Calculated properties

DFT (r2SCAN) gives Ti2TcPt (Fm-3m) a net moment of 0.0 μB per atom.